Calculated properties

According to r2SCAN on r2SCAN+rVV10 geometries, the reaction Si-O + HBr → Si-Br + H-O of one molecule with one Si-O bond in H-free amorphous silicon oxycarbide with 9 at.% C (Si42C10O64 model) (attack at the Si of one SiO3C1 unit, 1.65 Å bond picked for low saddle-point energy, leaving O shared by 2 Si with a bridging angle of 92°) (remark: barely checked against measurements; the glass is a bond-switching model; probably about 0.2 eV too low, to judge by coupled cluster on molecules; the highest of 2 saddles) has a TS energy (relative to the isolated molecule and bare glass) of 0.26 eV and an activation barrier ΔE‡ referenced to the molecule's most stable precursor state at the bond of 0.51 eV.
According to rev-vdW-DF2 on r2SCAN+rVV10 geometries, the reaction Ge-Se + H2 → Ge-H + H-Se of one molecule with one Ge-Se bond in amorphous-phase GeSe (one reaction site chosen for its low-lying saddle point, scissile bond 2.53 Å, target Ge with a first shell of 2 Se and 1 Ge, leaving Se shared by 2 Ge at an angle of 99°) (remark: barely checked against measurements; a learned potential made the glass; probably about 0.2 eV too low, to judge by coupled cluster on molecules; the highest of 2 saddles; a higher saddle may lie on the way) has a TS energy (relative to the isolated molecule and bare glass) of 0.91 eV and an activation barrier ΔE‡ referenced to the molecule's most stable precursor state at the bond of 0.87 eV.
At the PBE0-D3(BJ) on r2SCAN+rVV10 geometries level, the reaction Zn-O + NH3 → Zn-NH2 + H-O of one molecule with one Zn-O bond in amorphous-phase ZnSnO3 (at a 1.91 Å scissile bond chosen as representative, where the attacked zinc has 4 O ligands and the leaving oxygen binds 2 Zn and 1 Sn at 103° and 117° to the bond) (remark: barely checked against measurements; a learned potential made the glass; other bonds change too; probably about 0.2 eV too low, to judge by coupled cluster on molecules; the search is unsure in glasses with a metal; includes a lasting rearrangement of the glass) shows a TS energy (relative to the isolated molecule and bare glass) of 1.32 eV.
According to r2SCAN on r2SCAN+rVV10 geometries, the reaction As-As + HCl → As-Cl + H-As of one molecule with one As-As bond in amorphous-phase As2Se3 (lowest identified by screening such bonds) (remark: barely checked against measurements; a learned potential made the glass; probably about 0.2 eV too low, to judge by coupled cluster on molecules; a higher saddle may lie on the way) has a TS energy (relative to the isolated molecule and bare glass) of 0.83 eV.